According to revTPSS, cubic lead zirconate (optimized from Pm-3m input geometry) has a formation energy of -2.5 eV atom⁻¹.
According to PET-OMat-S (machine-learned potential), Si4TaTi in P2_1/m (33% unlike-species pairs, P21/m ordering) has a formation energy of -0.4 eV atom⁻¹.
According to SCAN, Hf3NbO8 in P-4m2 (remark: doubtful: it includes the strain energy of another functional's geometry) has a formation energy of -3.5 eV atom⁻¹.
At the DFT (r2SCAN) level, KZnLaH6 in P3m1 shows a formation energy of -0.3 eV atom⁻¹.
At the PBE+U level, Ca4MnO6 in R-3c shows a formation energy of -3.0 eV atom⁻¹.
At the DFT (PBEsol) level, RbPF6 (rubidium hexafluorophosphate) in R-3 shows a formation energy of -2.9 eV atom⁻¹.
According to PET-OMAD-S (machine-learned potential), Mg4PCl5 in P-62m has a formation energy of -1.5 eV atom⁻¹.
According to SCAN, PbSn4Te5 in I4/mmm has a formation energy of -0.3 eV atom⁻¹.
At the SevenNet-l3i5+D3(BJ) (machine-learned potential) level, YInO3 in R32 shows a formation energy of -2.6 eV atom⁻¹.
According to DFT (PBE), Hf3InN4 in Pm-3m (remark: doubtful) has a formation energy of -1.0 eV atom⁻¹.
According to DFT (r2SCAN), La2LuO6Y in P3m1 (remark: doubtful: it includes the strain energy of another functional's geometry) has a formation energy of -3.7 eV atom⁻¹.
According to DFT (r2SCAN), Ag2Mg3P2S in P4/mmm has a formation energy of -0.6 eV atom⁻¹.
At the PET-MAD-S 1.6 (machine-learned potential) level, N4Nb3Ta in Pmm2 (remark: doubtful: it relaxed to a cell whose proportions differ from the given one's by over 8%) shows a formation energy of -1.2 eV atom⁻¹.
According to DFT (PBE), Co2NiAl6 in P-3m1 (remark: doubtful: it includes the strain energy of another functional's geometry) has a formation energy of -0.3 eV atom⁻¹.
According to DFT (PBE), LiMnPO4 (lithium manganese phosphate) in R-3 (remark: not the ground state) has a formation energy of -2.1 eV atom⁻¹.
At the PBE+D3(BJ) level, HfSe3TeZr in P2_1/m shows a formation energy of -1.2 eV atom⁻¹.
At the DFT (PBEsol) level, O6Pb2Sn in C2/m shows a formation energy of -1.1 eV atom⁻¹.
According to DFT (PBE), Al2CoRu in P4/mmm has a formation energy of -0.6 eV atom⁻¹.
According to DFT (PBE), CPrSbV2 in Cmcm has a formation energy of -0.3 eV atom⁻¹.
According to r2SCAN+rVV10, MgSnGe2As4 in Cm (remark: doubtful: it includes the strain energy of another functional's geometry) has a formation energy of 0.1 eV atom⁻¹.
At the DFT (PBEsol) level, Co6FeMn in Fm-3m (remark: doubtful: it includes the strain energy of another functional's geometry) shows a formation energy of 0.1 eV atom⁻¹.
At the MACE-MPA-0 (machine-learned potential) level, HfO4Sn in Pnc2 shows a formation energy of -2.7 eV atom⁻¹.
According to DFT (PBE), MgZn2O3 in Cmc21 has a formation energy of -1.9 eV atom⁻¹.
According to MACE-MPA-0 (machine-learned potential), YScO3 in R-3c has a formation energy of -3.6 eV atom⁻¹.
At the DFT (PBE) level, BaNa2S2 in P-3m1 shows a formation energy of -1.5 eV atom⁻¹.
At the MACE-MPA-0 (machine-learned potential) level, CdTe2Zn in P3m1 shows a formation energy of -0.5 eV atom⁻¹.
At the SevenNet-0 (machine-learned potential) level, Be3ZnO3S in Pm shows a formation energy of -1.9 eV atom⁻¹.
At the DFT (PBE) level, NbSi7C8 in P3m1 (remark: doubtful: it includes the strain energy of another functional's geometry) shows a formation energy of -0.1 eV atom⁻¹.
At the DFT (r2SCAN) level, As3In5P2 in R3m shows a formation energy of -0.4 eV atom⁻¹.
According to SevenNet-l3i5 (machine-learned potential), NbTaSi4 in Amm2 has a formation energy of -0.5 eV atom⁻¹.
At the PBE+D3(BJ) level, ZnSnO2 in P4mm shows a formation energy of -1.2 eV atom⁻¹.
According to rev-vdW-DF2, Cl4MoV in P2/m has a formation energy of -0.9 eV atom⁻¹.